DFT results

Calculations on Nb3Ru4Cu [I4/mmm] (-2.4% biaxial strain in the (001) plane) with GGA-PBEsol yield an average DOS within approximately ±0.2 eV of the Fermi level of 0.343 states/eV per atom, a strain energy of 19.48 meV per atom and an average in-plane stress (σ_xx + σ_yy)/2 (tensile > 0) of -8.456 GPa.

With vdW-DF-C09, we obtain for TiRhAu [#15] (in the TiRhCu lattice) an average DOS within approximately ±0.2 eV of the Fermi level of 0.445 states/eV per atom.

With optB88-vdW, we obtain for In₂GaBi₃ [#8] an average DOS within approximately ±0.2 eV of the Fermi level of 0.466 states/eV per atom.

Calculations on Zr4N [Cmmm] with HISS yield an average DOS within approximately ±0.2 eV of the Fermi level of 0.277 states/eV per atom.

With GGA-PBEsol, we obtain for beta-tin ([100] axis strained by -3.6%, remaining dimensions unchanged) an average DOS within approximately ±0.2 eV of the Fermi level of 0.442 states/eV per atom, an average v_F of 13.10 10⁵ m/s, a Drude plasma energy ħω_p averaged over directions of 9.309 eV, a product of resistivity and electron mean free path, averaged over directions of 8.197 10⁻¹⁶ Ω m² and a uniaxial stress σ (positive in tension) of -2.569 GPa.

With SG4, we obtain for Sr₄ZnTl [#123] an average DOS within approximately ±0.2 eV of the Fermi level of 0.786 states/eV per atom.

With LDA, we obtain for ZrSnTe4 [P3m1] an average DOS within approximately ±0.2 eV of the Fermi level of 0.418 states/eV per atom.

With r2SCAN+SOC, we obtain for MnRuPtAl [F-43m] an average DOS within approximately ±0.2 eV of the Fermi level of 0.526 states/eV per atom, a largest single-site spin moment (m_max) of 3.696 μB and a maximum absolute local orbital moment of 0.038 μB.

With r²SCAN, we obtain for InHfZn [#107] an average DOS within approximately ±0.2 eV of the Fermi level of 0.469 states/eV per atom, an average v_F of 5.737 10⁵ m/s, a Drude plasma energy ħω_p averaged over directions of 5.052 eV, an ω_p (basal plane) of 5.735 eV, a c-axis Drude plasma frequency of 3.287 eV and a product of resistivity and electron mean free path, averaged over directions of 13.11 10⁻¹⁶ Ω m².

Calculations on Au₂AgZn [#123] with r2SCAN-L yield an average DOS within approximately ±0.2 eV of the Fermi level of 0.267 states/eV per atom and an average v_F of 11.57 10⁵ m/s.

With r2SCAN+D3(BJ)-ATM, we obtain for AuCu [#51] an average DOS within approximately ±0.2 eV of the Fermi level of 0.265 states/eV per atom, an average v_F of 10.92 10⁵ m/s and a total energy with respect to the I41/amd structure of -18.28 meV per atom.

With TM, we obtain for Ti₂NbRuAl₄ [#47] an average DOS within approximately ±0.2 eV of the Fermi level of 0.697 states/eV per atom.

With r²SCAN, we obtain for Cd5Cu [P-3m1] an average DOS within approximately ±0.2 eV of the Fermi level of 0.281 states/eV per atom, a Drude plasma energy ħω_p averaged over directions of 8.604 eV, an ω_p (basal plane) of 9.143 eV, a c-axis Drude plasma frequency of 7.412 eV, a product of resistivity and electron mean free path, averaged over directions of 9.278 10⁻¹⁶ Ω m² and an ab-plane ρ × λ of 8.129 10⁻¹⁶ Ω m².

Calculations on Ga₂Al₂N₃As [#25] with LDA+SOC yield an average DOS within approximately ±0.2 eV of the Fermi level of 0.106 states/eV per atom.

Calculations on CoPdNi4 [Cmmm] (+2.25% biaxial strain in the (001) plane) with r²SCAN yield an average DOS within approximately ±0.2 eV of the Fermi level of 1.053 states/eV per atom, a spin polarization P close to the Fermi level of -71.21 %, a largest single-site spin moment (m_max) of 2.121 μB, a strain energy of 3.266 meV per atom and an average in-plane stress (σ_xx + σ_yy)/2 (tensile > 0) of 2.918 GPa.

With GGA-PBEsol, we obtain for Ni₂Cu₂Sn [#107] an average DOS within approximately ±0.2 eV of the Fermi level of 0.601 states/eV per atom, a stiffness matrix element C11 of 153.5 GPa, a stiffness matrix element C12 of 166.2 GPa, a stiffness matrix element C13 of 134.7 GPa, a stiffness matrix element C33 of 195.9 GPa and a stiffness matrix element C44 of 66.28 GPa.